First-principles data

Formula, Symmetry, System, Theory, Remark, Result
delta-TaNi₃, -, "(100) slab, 4.2 Å slab", vdW-DF-cx, -, WF 4.61 eV
ZrSiN2F2, -, "(010) film, about 7 Å thick (on the ordered crystal's own axes)", GGA-PBEsol, -, calculated smallest direct gap 2.704 eV
Tl3AsSe3, R3m, "Ti substituting for Tl, 1 in 12", r²SCAN, -, mean dopant–neighbour distance over the 3 closest atoms 2.502 angstrom; relative change in volume per atom -2.231 %
ThReB4, Cmmm, "(010) surface, 14.3 Å film", r²SCAN, -, WF 3.11 eV
orthorhombic Mg₂CdSe₂S, "Cmc2₁, No. 36", -, WC, doubtful: it includes the strain energy of another functional's geometry, "E_mix (ref. Cd₃Se₂S and Mg₃Se₂S, both Cmc21) 8.818 meV per atom"
trigonal HfTi₂, "P3̄m1, No. 164", "neutral missing Ti atom (next to 12 Ti), 24-atom host supercell", GGA-PBEsol, -, mean outward relaxation of the nearest neighbours around the defect -0.037 angstrom; maximum host-atom displacement Δr_max 0.140 angstrom
Ta2AsP, Pc, -, GGA-PBEsol, -, "E_mix (ref. TaAs and TaP, both I41md) 18.45 meV per atom"
monoclinic lutetium orthotantalate, "P2/c, No. 13", "La atom occupying a Lu lattice site, 1 out of 4", GGA-PBE, doubtful: this method may have relaxed the cell to another structure than the given one, lattice parameter a 5.097 angstrom; cell parameter along the b axis 5.696 angstrom; unit-cell parameter c 5.320 angstrom; mean dopant–neighbour distance over the 6 closest atoms 2.414 angstrom; relative change in volume per atom 1.948 %
tetragonal HfNbC₂, "P4/mmm, No. 123", "Zr atom occupying a Hf lattice site, 1 out of 8", PET-MAD-S 1.6 (machine-learned potential), -, substitution energy 0.24 eV
orthorhombic Si₂CGe, "Pmn2₁, No. 31", "(100) slab, 10.1 Å slab", revPBE, -, calculated E_gap 0.30 eV
Zr2NbCN2, Imm2, -, DFT-LDA, doubtful: it includes the strain energy of another functional's geometry, E_f -1.56 eV per atom
SrGaSiH, P3m1, -, SevenNet-l3i5 (machine-learned potential), -, E_f -0.41 eV per atom
rhombohedral In₂TeSe, "R3m, No. 160", -, r²SCAN, -, calculated smallest direct gap 0.360 eV
RuCuAl4, R-3m, -, PET-OMat-S (machine-learned potential), without LO-TO splitting, highest optical phonon frequency at Γ 306 cm-1
Pd2Ga, Pnma, "(001) surface, 7.8 Å film", GGA-PBEsol, -, mean nearest-neighbour (NN) spacing 2.514 angstrom; z_max − z_min of the slab's atomic positions 6.431 angstrom; min. internuclear distance 2.442 angstrom
beta-AlCo, -, -, GGA-PBE, -, average volume per atom 11.6 Å³ per atom
B20 NiSi, P213, "(001) surface, 6.7 Å film", SevenNet-0 (machine-learned potential), -, surface energy 0.70 J/m^2
orthorhombic platinum monosilicide, -, "(100) slab, 11.3 Å slab", GGA-PBE, -, mean nearest-neighbour (NN) spacing 2.412 angstrom; z_max − z_min of the slab's atomic positions 10.32 angstrom; min. internuclear distance 2.361 angstrom
orthorhombic InGa₂N₃, "Cmc2₁, No. 36", -, GGA-PBEsol, -, lattice parameter a 9.903 angstrom; cell parameter along the b axis 5.712 angstrom; unit-cell parameter c 5.335 angstrom; density ρ 6.521 g/cm^3; mean nearest-neighbour (NN) spacing 1.982 angstrom; min. internuclear distance 1.949 angstrom
KBi2, Fd-3m, "neutral K-on-Bi antisite, 24-atom cell", GGA-PBEsol, "doubtful: the k-mesh, or the interpolation on it, may be too coarse", DOS within ~0.4 eV of EF 0.277 states/eV per atom
InBGaAl2P5, R3m, -, r2SCAN+rVV10, doubtful: it includes the strain energy of another functional's geometry, E_f -0.35 eV per atom
cubic MgCd₃O₄, "Pm3̄m, No. 221", -, GGA-PBE, doubtful: it includes the strain energy of another functional's geometry, "E_mix (ref. MgO and CdO, both Fm3̄m) 90.06 meV per atom"
orthorhombic Mg₆SiSn₂, "Immm, No. 71", "(001) slab, 21.0 Å slab", GGA-PBEsol, -, mean nearest-neighbour (NN) spacing 2.788 angstrom; z_max − z_min of the slab's atomic positions 18.96 angstrom; min. internuclear distance 2.696 angstrom
InGaAl2O6, R3, "neutral Ga vacancy, 40-atom cell", PBEsol+D3(BJ), -, net spin magnetisation per cell 3 Bohr magnetons; maximum local spin moment 0.406 Bohr magnetons